Calculated properties

crystal  space group  theory  remark  top optical phonon [cm⁻¹]
W$_{4}$Mo$_{3}$  R-3m  DFT (PBEsol)  without LO-TO splitting  229
MoIr$_{3}$Mn$_{2}$  C2/m  DFT (PBEsol)  not the ground state; without LO-TO splitting  257
Sr$_{4}$TiCoO$_{8}$  Cmmm  MACE-MPA-0 (machine-learned potential)  without LO-TO splitting  592
Sc$_{4}$FeZnAlGa  R3m  PET-OMat-S (machine-learned potential)  without LO-TO splitting  307